| Compound | System | Functional | Remark | Result |
|---|---|---|---|---|
| amorphous Al2O3 with 7.2 OH/nm² | reaction O-H* + Mo(NtBu)2(NMe2)2 → O-Mo(NtBu)2(NMe2)* + HNMe2 (Mo(NtBu)2(NMe2)2 = bis(tert-butylimido)bis(dimethylamido)molybdenum) at a full inhibitor layer of (dimethylamino)trimethylsilane (bound by SiMe3(NMe2) + H* → SiC3H9* + C2H7N; 2.7 per nm²), 1.11 nm² surface unit cell, gas-phase pressure of 10 Pa | transition-state theory on optB88-vdW//r²SCAN+rVV10 | not checked against measurements; crowded by its periodic images; one patch of a glass that a learned potential made; the slab has a lower form; with estimated vibrations | base-10 logarithm of the per-site net rate in s⁻¹ at 150 °C, assuming no competing reactions -25.5; base-10 logarithm of the per-site net rate in s⁻¹ at 250 °C, assuming no competing reactions -21.7; base-10 logarithm of the per-site net rate in s⁻¹ at 350 °C, assuming no competing reactions -19.2 |
| methylated a-SiO2 (SiOCH model) with 2.8 Si-CH3 and 1.4 OH per nm² | reaction O-H* + MoCl5 → O-MoCl4* + HCl at a full inhibitor layer of butylphosphonic acid (bound by BuPO3H2 + OH* → PC4H10O3* + H2O; 0.7 per nm²), 1.45 nm² surface unit cell, gas-phase pressure of 10 Pa | transition-state theory on optB88-vdW//r²SCAN+rVV10 | not checked against measurements; one patch of a glass that a learned potential made; the slab may have a lower form; with estimated vibrations | base-10 logarithm of the per-site net rate in s⁻¹ at 250 °C, assuming no competing reactions -14.7; base-10 logarithm of the per-site net rate in s⁻¹ at 400 °C, assuming no competing reactions -11.4; base-10 logarithm of the per-site net rate in s⁻¹ at 550 °C, assuming no competing reactions -9.4 |
| amorphous Si3N4 with 4.3 NH2 and 4.3 NH per nm² | reaction [C5H7O2]* + Ru(tmm)(CO)3 → [C5H7O2]Ru(tmm)(CO)2* + CO (Ru(tmm)(CO)3 = tricarbonyl(trimethylenemethane)ruthenium) at a full inhibitor layer of acetylacetone (enol) (bound by Hacac + NH2* → C5H7O2* + NH3; 3.4 per nm²), less one molecule per cell,, 1.16 nm² cell, gas at 10 Pa | transition-state theory on r²SCAN+rVV10 | not checked against measurements; an unconfirmed saddle; its edge-sharing tetrahedra may be unusually reactive; one patch of a glass that a learned potential made; the slab has a lower form; with estimated vibrations | base-10 logarithm of the per-site net rate in s⁻¹ at 150 °C, assuming no competing reactions -15.1; base-10 logarithm of the per-site net rate in s⁻¹ at 250 °C, assuming no competing reactions -12.3; base-10 logarithm of the per-site net rate in s⁻¹ at 350 °C, assuming no competing reactions -10.3 |
| bare W(110) | reaction MoCl5 → MoCl4* + Cl* at a full inhibitor layer of 1,2,4-triazole (bound by triazole → C2H3N3*; 2.7 per nm²), less one molecule per cell,, 1.48 nm² cell, gas at 10 Pa | transition-state theory on r²SCAN+rVV10 | not checked against measurements; the product can fall back, so it assumes a further step that takes 1 s; with estimated vibrations | base-10 logarithm of the per-site net rate in s⁻¹ at 250 °C, assuming no competing reactions -1.1; base-10 logarithm of the per-site net rate in s⁻¹ at 400 °C, assuming no competing reactions -0.7; base-10 logarithm of the per-site net rate in s⁻¹ at 550 °C, assuming no competing reactions -0.4 |
| bare copper(111) | reaction [C5H7O2]* + Zr(NMe2)4 → NMe2* + [C5H7O2]Zr(NMe2)3* (Zr(NMe2)4 = tetrakis(dimethylamido)zirconium) at a full inhibitor layer of acetylacetone (enol) (bound by Hacac → C5H7O2* + ½ H2; 2.7 per nm²), less one molecule per cell,, 1.48 nm² surface unit cell, gas-phase pressure of 10 Pa | transition-state theory on optB88-vdW//r²SCAN+rVV10 | not checked against measurements; a product has no bond to the surface, and might desorb; from a constrained structure, not a true saddle; the product can fall back, so it assumes a further step that takes 1 s; with estimated vibrations | base-10 logarithm of the per-site net rate in s⁻¹ at 150 °C, assuming no competing reactions 4.2; base-10 logarithm of the per-site net rate in s⁻¹ at 250 °C, assuming no competing reactions 2.9; base-10 logarithm of the per-site net rate in s⁻¹ at 350 °C, assuming no competing reactions -0.3 |
| amorphous MoO3 with 4.1 OH/nm² (model of the native oxide on Mo) | reaction [C4H9O3P]H* + MoO2Cl2 → [C4H9O3P]MoO2Cl* + HCl at a full inhibitor layer of butylphosphonic acid (bound by BuPO3H2 + OH* → PC4H10O3* + H2O; 3.4 per nm²), 1.46 nm² surface unit cell, gas-phase pressure of 10 Pa | transition-state theory on r²SCAN+rVV10 | not checked against measurements; a chelated product may be lower; from a constrained structure, not a true saddle; one patch of a glass that a learned potential made; with estimated vibrations | base-10 logarithm of the per-site net rate in s⁻¹ at 250 °C, assuming no competing reactions 0.5; base-10 logarithm of the per-site net rate in s⁻¹ at 400 °C, assuming no competing reactions 0.1; base-10 logarithm of the per-site net rate in s⁻¹ at 550 °C, assuming no competing reactions -0.1 |
| bare Ru(0001) | reaction [C6H17N2Si]* + Hf(OtBu)4 → OtBu* + [C6H17N2Si]Hf(OtBu)3* (Hf(OtBu)4 = tetrakis(tert-butoxo)hafnium) at a full inhibitor layer of bis(dimethylamino)dimethylsilane (bound by SiMe2(NMe2)2 → SiC6H17N2* + ½ H2; 1.9 per nm²), 1.57 nm² cell, gas at 10 Pa | transition-state theory on r²SCAN+rVV10 | not checked against measurements; a structure isn't fully relaxed; from a constrained structure, not a true saddle; the final products' energy is unknown; with estimated vibrations | base-10 logarithm of the per-site net rate in s⁻¹ at 150 °C, assuming no competing reactions -41.6; base-10 logarithm of the per-site net rate in s⁻¹ at 250 °C, assuming no competing reactions -34.7; base-10 logarithm of the per-site net rate in s⁻¹ at 350 °C, assuming no competing reactions -30.0 |
| amorphous HfO2 with 6.7 OH/nm² | reaction O-H* + HfCp(NMe2)3 → O-Hf(C5H5)(NMe2)2* + HNMe2 (HfCp(NMe2)3 = (cyclopentadienyl)tris(dimethylamido)hafnium) at a full inhibitor layer of HCOOH (bound by HCOOH + OH* → CHO2* + H2O; 6.7 per nm²), less one molecule per cell,, 1.19 nm² surface unit cell, gas-phase pressure of 10 Pa | transition-state theory on rev-vdW-DF2//r²SCAN+rVV10 | not checked against measurements; a lower path may exist; a surface atom is drawn up, over an unknown barrier; from a constrained structure, not a true saddle; one patch of a glass that a learned potential made; other bonds change too; the top may be a constrained point on the way into the layer; with estimated vibrations | base-10 logarithm of the per-site net rate in s⁻¹ at 150 °C, assuming no competing reactions -22.9; base-10 logarithm of the per-site net rate in s⁻¹ at 250 °C, assuming no competing reactions -19.9; base-10 logarithm of the per-site net rate in s⁻¹ at 350 °C, assuming no competing reactions -17.8 |